Calculated properties

crystal  symmetry  case  theory  remark  electron effective mass [electron masses]  lab value
Zn$_2$Cd$_3$S$_3$Se$_2$  Imm2  -  DFT (PBEsol)  -  0.10  -
C4H12CuN2O4  P21/c  -  PBEsol+U+SOC  doubtful  5.19  -
KCaHgSb  P$\bar{4}$3m  -  TASK  doubtful  0.41  -
MgCdS2  P3m1  on the lattice of MgZnS2  DFT (r2SCAN)  -  0.24  -
SrMoO$_4$  C2/c  at the lattice parameters of HgMoO$_4$  DFT (PBEsol)  -  1.80  -
C6H4BCl3N2Se  C2/m  at 4.5 GPa  HISS  -  1.92  -
BaAgPSe$_4$  I$\bar{4}$  at the lattice parameters of BaAgPS$_4$  DFT (PBEsol)  doubtful: it relaxed to a cell whose proportions differ from the given one's by over 8%  1.34  -
MgSi$_2$O$_5$  Cmcm  -  DFT (r2SCAN)  -  0.46  -
NaInHfF$_6$  P312  under biaxial strain of +1% in the (10$\bar{1}$0) plane  DFT (r2SCAN)  -  0.73  -
Cs2CaCd2S4  C2/m  -  DFT (r2SCAN)  -  0.31  -
Al$_2$SSe$_2$  Cc  -0.5% [001] uniaxial strain  hybrid DFT (HSE06)  -  0.26  -
Cs$_3$SO$_4$H  P$\bar{4}$3m  -1% [111] uniaxial strain  DFT (r2SCAN)  -  0.53  -
Ba$_2$BiAsO$_6$  R$\bar{3}$  at the lattice parameters of Ba$_2$BiSbO$_6$  rMS-RPBEl  -  0.28  -
Pb$_5$GeO$_8$  P$\bar{1}$  -  vdW-DF-cx  doubtful  1.36  -
Al4ZrGeS10  Amm2, No. 38  (100) biaxial strain, ε = -0.5%  GLLB-SC  doubtful  1.07  -
ordered Sn$_{1.5}$Si$_{1.5}$N$_4$  C2  +1.5% [001] uniaxial strain  DFT (PBEsol)  -  0.25  -
CH$_7$F$_5$N$_6$O$_2$S  P$\bar{1}$  pressure: 1 GPa  rVV10  -  3.25  -
CsHgCoH$_6$  P312  pressure: 3 GPa  GLLB-SC  -  0.91  -
Sr$_2$Sc$_2$O$_5$  P4/mmm  uniaxial [100] strain of -3%, laterally clamped  DFT (r2SCAN)  -  0.75  -
K$_2$CdSiTe$_4$  Fmm2  under biaxial strain of +2.25% in the (010) plane  hybrid DFT (HSE06)  doubtful: the k-points may have missed a band edge, or a crossing of bands  0.67  -
ordered Cd$_{0.375}$Hg$_{0.625}$O  P1  pressure: 2 GPa  r²SCAN+D3(BJ)  -  1.30  -
C$_2$H$_{10}$BN  P2$_1$/c  pressure: 1.5 GPa  r²SCAN+rVV10  doubtful  1.91  -
C4H5N3O5  P-1  -2.4% biaxial strain in the (001) plane  r²SCAN+D4  -  4.80  -
Si$_2$GeC$_3$  Cm  under biaxial strain of +0.8% in the (100) plane  GFN1-xTB (tight binding)  -  0.74  -
Cd$_2$Al$_3$GaTe$_8$  C2  -  SCAN  doubtful  0.50  -
anatase TiO2  I41/amd  +2.25% shear strain between [001] and [100]  GLLB-SC  -  0.81  unstrained TiO2 (anatase, I41/amd): electron mass 1 m_e (single crystal)
CsAgPtF$_6$  P312  -  rSCAN  -  3.69  -
C$_2$Br$_3$N  Cmc2$_1$  pressure: 3 GPa  rVV10  -  0.96  -
Ba$_3$SrZn$_3$F$_{14}$  P31m  -  DFT (PBEsol)  -  0.56  -
CsRbAgAs  P21/m  -  DFT (PBEsol)  doubtful  0.35  -
C18H8Se4  P21/c  on the lattice of C18H8S4  rVV10  -  2.68  -
Na$_2$ZrF$_6$  P$\bar{3}$1m  -  MS-B86bl  doubtful  7.75  -